DFT results

1. monoclinic ordered Sn0.45Ge0.15Si0.4 (No. 5), +2% uniaxial deformation along [001]: HSE06 calculated E_gap 0.4 eV
2. monoclinic SiH2Br2 (No. 15): r2SCAN+D3(BJ)-ATM calculated E_gap 5.3 eV
3. V3IrRh (Cmcm): PBEsol calculated E_gap 0.0 eV
4. hexagonal NbS2 (No. 194), input structure in space group P63/mmc: HSE06+D3(BJ) calculated E_gap 0.0 eV [lab value: NbS2 (2H, P63/mmc): band gap 0 eV (a metal, no gap)]
5. rhombohedral Ge3Te4 (No. 166), pressurized to 4 GPa: rev-vdW-DF2 calculated E_gap 0.0 eV
6. NiAs-type SnIr, (11-20) biaxial strain, ε = +1.5%: LDA (VWN) calculated E_gap 0.0 eV
7. tetragonal SnTiBa2O6 (No. 123), [001] axis strained by +1.5%, remaining dimensions unchanged: HSE06 calculated E_gap 3.2 eV
8. hexagonal La2RbCsO4 (No. 187), -3% uniaxial deformation along [1-100]: LDA calculated E_gap 2.9 eV
9. rhombohedral Mn2MgSiO6 (No. 146): PBEsol (remark: not the ground state) calculated E_gap 0.1 eV
10. orthorhombic ordered Mg0.5Cd0.5Te (No. 38), +2% uniaxial deformation along [010]: r²SCAN calculated E_gap 1.8 eV
11. monoclinic C5H4O3 (No. 14), pressurized to 8 GPa: LDA calculated E_gap 3.1 eV
12. tetragonal MnK2Cl4Br2 (No. 139), [001] axis strained by +2.4%, remaining dimensions unchanged: r²SCAN calculated E_gap 0.8 eV